Simulation summary

Compound; Symmetry; Functional; Remark; E_mix (ref. MgSiN₂ and ZnSiN₂, both Pna21) [meV per atom]
ordered Mg₀.₅Zn₀.₅SiN₂; Pc, monoclinic; PBE+D3(BJ); doubtful: it includes the strain energy of another functional's geometry; -3.905